First-principles data

AlB5N6 (P-62m) | r2SCAN meta-GGA | calculated minimum direct band gap: 4.440 eV
W3Mo4 intermetallic (No. 69), +1.6% biaxial strain in the (001) plane | DFT (PBE) | lattice constant a: 3.224 Å | cell parameter along the b axis: 4.561 Å | unit-cell parameter c: 30.95 Å | crystallographic density Dx: 13.65 g/cc | average nearest-neighbor distance: 2.732 Å | shortest W–X distance (X in the first shell): 2.737 Å
MgCr4S8 (R3m), +1.5% uniaxial strain along [11-20] | DFT-LDA | calculated bandgap energy: 0.00 eV
BaSe3 (barium selenide) (No. 113), +2.25% biaxial strain in the (001) plane, other dimensions held | PET-OMAD-S (machine-learned potential) | lowest ω_opt(Γ) (< 0 if imaginary): 51.15 cm^-1
ordered Cd0.5Zn0.5Te (No. 115), on the lattice of HgZnTe2 | DFT (PBE) | elastic modulus C33: 54.66 GPa | elastic modulus C44: 23.27 GPa | Poisson's ratio (Voigt–Reuss–Hill average): 0.303 | speed of sound (longitudinal, polycrystalline): 3.382 km s⁻¹ | polycrystalline transverse sound velocity: 1.800 km s⁻¹ | Debye temperature (elastic): 186.0 K
PrOCl (P4/nmm), +1.5% biaxial strain in the (001) plane | DFT-LDA | strain along the (001) plane normal: -1.619 %
MoReS4 (molybdenum rhenium sulfide) (No. 164), at 0.5 GPa | PBE+D3(BJ) | electronic density of states near the Fermi level (within about 0.4 eV): 0.445 states/eV per atom
Ni8GeSi7 (Pm) | SevenNet-0 (machine-learned potential) | bulk modulus B0: 161 GPa